First-principles data

r2SCAN+rVV10 gives MnCo3B2 [Fmm2] a DOS near E_F (about ±0.4 eV) of 0.554 states/eV per atom, a spin polarisation of the electronic states near the Fermi level of -19.74 % and a largest local spin magnetic moment μ_spin of 2.892 μ_B. r2SCAN+D3(BJ) gives Ti2WAl9 [Fmmm] a DOS near E_F (about ±0.4 eV) of 0.271 states/eV per atom. DFT (LDA) predicts that Nb5VMo2 [C2] has a DOS near E_F (about ±0.4 eV) of 1.047 states/eV per atom. DFT (LDA) gives Ga3NPAs [Cm] a DOS near E_F (about ±0.4 eV) of 0.033 states/eV per atom.